Q: What does rev-vdW-DF2 give for adsorbed CH3CH2CHC on Ru(0001)?
A: The net Bader charge of the adsorbate is -0.51 e, the change in work function due to adsorption of one adsorbate per 1.02 nm² is -0.51 eV and the highest harmonic vibrational frequency of the adsorbate is 3016 cm^-1.

Task: estimate the PBE0-D3(BJ) result for the gas-phase reaction TiH(NMe2)3 → TiH(NMe2)2 + NMe2.
Answer: Ti-L bond length in the reactant (L = leaving ligand, bound through N) 1.880 angstrom, Wiberg-Mayer bond order to the leaving group (total) 1.03, relaxed force constant of the breaking bond 323 N/m, atoms-in-molecules (AIM) charge on the leaving ligand in the reactant -0.49 e and ΔE_elec for dissociation into unrelaxed fragments 368 kJ/mol

Task: estimate the r2SCAN-D4//PBE0-D3(BJ) result for the gas-phase reaction Ru(cod)(CO)3 → Ru(cod)(CO)2 + CO (cod: 1,5-cyclooctadiene) (remark: this method missed its lab check).
Answer: enthalpy of bond dissociation at 298 K 149.2 kJ/mol

Task: estimate the DD-PBE0 result for interstitial H in amorphous In-Ga oxide (In:Ga = 3:1) (mean over sites, Fermi level at the conduction band minimum, against ½H2) (remark: a learned potential made the glass; not checked against measurements).
Answer: defect formation energy, q = +1 -0.63 eV

Task: estimate the HSE06 on r2SCAN+rVV10 geometries result for wurtzite AlN with Y on 8.33% of the cation sites (stress-free, one quasi-random Al44Y4N48 cell, lowest unconstrained path found for polarization reversal in 48 formula units).
Answer: computed band gap Eg (at the transition state) 4.6 eV

Q: What does DFT-r2SCAN give for Si dangling bond with two Si and one O back bonds near the interface of Si(001) with a HfO2/SiO2 stack (0.6 Å into the Si from interface 1, the upper (001) face of Si against SiO2, total charge -1, reaction: Si-H + H in a bond of the channel → bare Si + H2) (remark: one path at one site in one model; the bonds that change differ from those named; an end point may not be fully relaxed; the same calculation in HSE06 missed its lab check)?
A: The total-energy change from initial to final state is -1.14 eV.

Task: estimate the DFT-r2SCAN result for an O atom (bonded to 2 In and 2 Zn; 2.36 Å from the defect) at interstitial H (charge -1; as H on metal; nearest metals In at 1.8 Å, In at 1.9 Å, Zn at 2.2 Å, Zn at 2.9 Å and Zn at 3.2 Å) in amorphous multicomponent oxide with In, Ga and Zn cations in a mole ratio of 1:1:2 (remark: not checked against measurements; a learned potential made the glass; usually not the lowest form at this charge; includes a lasting rearrangement of the glass; without the cell's charged background, about 0.2 eV higher per unit of positive charge; with the core hole its sign may differ).
Answer: initial-state ΔBE(O 1s) vs. the O mean in the defect-free film -0.10 eV and initial-state contribution to the O 1s binding energy shift, referenced to the same atom with no defect present -0.08 eV

Task: estimate the PBE0-D3(BJ) result for the gas-phase reaction BiMe2I → BiMe2 + I (remark: not checked against measurements).
Answer: enthalpy of bond dissociation at 298 K 225.3 kJ/mol and reaction entropy at 298 K and 1 bar 124 J/(mol K)

Task: estimate the ωB97X-D3(BJ) result for gaseous SiF(OEt)⁻ (doublet, anion of: ethoxofluorosilicon) (remark: the ion is at best metastable).
Answer: E_ZPE 1.967 eV

Task: estimate the DFT-r2SCAN result for a Ga atom (bonded to 6 O; 2.88 Å from the defect) at interstitial H (charge -1; as a hydroxyl; nearest metals Ga at 2.4 Å, Ga at 2.7 Å, Ga at 2.8 Å, Ga at 2.9 Å and Ga at 3.1 Å) in am-Ga2O3 (remark: not checked against measurements; a learned potential made the glass; metals trap two of the electrons, and in HSE06 such forms are almost never as stable as charge +1; without the cell's charged background, about 0.2 eV higher per unit of positive charge; with the core hole its sign may differ).
Answer: initial-state ΔBE(Ga 1s) vs. the Ga mean in the defect-free film -0.38 eV and initial-state contribution to the Ga 1s binding energy shift, referenced to the same atom with no defect present 0.13 eV

Q: What does HSE06 on r2SCAN geometries give for one excess Rb atom in hydrogenated a-SiCN at 39 at.% H (q = +1, EF = Eg/2 above the VBM, average of the lowest-energy sites of all cells) (remark: not checked against measurements; the glass is a bond-switching model; the glass settled further in some cells)?
A: The dissolution energy with respect to a free Rb atom is -1.40 eV.

Task: estimate the r2SCAN-D4//ωB97X-D3(BJ) result for dissociative electron ionisation of an isolated MoCl2 molecule giving neutral MoCl, Cl⁺ and 2 outgoing electrons (remark: not checked against measurements).
Answer: thermochemical reaction threshold ΔE(0 K) 16.99 eV

Task: estimate the PBE0-D3(BJ)//ωB97X-D3(BJ) result for e + Te(OH)2 → OH + Te(OH)+ + 2e (dissociative ionization, gas phase) (remark: not checked against measurements).
Answer: thermochemical reaction threshold ΔE(0 K) 11.35 eV

Task: estimate the ωB97X-D3(BJ) result for the gas-phase ligand exchange TaBr5 + SiH2Cl2 → TaBr4Cl + SiH2BrCl.
Answer: bond length r(Ta–Br) (reactant 1, reacting bond) 2.46 angstrom, Ta–Br Mayer bond order in the first reactant (reacting bond) 1.15, Ta Hirshfeld charge (first reactant) 0.48 e, R_Si–Cl (reacting bond in reactant 2) 2.04 angstrom, Mayer bond order in reactant 2 of the Si–Cl bond involved in the reaction 1.18 and silicon partial charge in reactant 2 (Hirshfeld scheme) 0.35 e

Task: estimate the r2SCAN+rVV10 result for one Zn atom on free-standing monolayer 1H-WS2 with two neighbouring empty S columns (where it lands) (remark: this method missed its lab check).
Answer: out-of-plane distance from the center plane of the sheet 1.78 angstrom

Task: estimate the transition-state theory on PBE0-D3(BJ) on r2SCAN+rVV10 geometries result for one Kr atom in amorphous BN with sp² bonding (remark: not checked against measurements; the glass is a bond-switching model; uncertain by an order of magnitude or more; a real film may be far more permeable).
Answer: median log10 gas permeability over 5 cells (mol·m⁻¹·s⁻¹·Pa⁻¹, dilute limit, 25 °C) -93.2, median log10 gas permeability over 5 cells (mol·m⁻¹·s⁻¹·Pa⁻¹, dilute limit, 200 °C) -64.2 and median log10 gas permeability over 5 cells (mol·m⁻¹·s⁻¹·Pa⁻¹, dilute limit, 400 °C) -49.5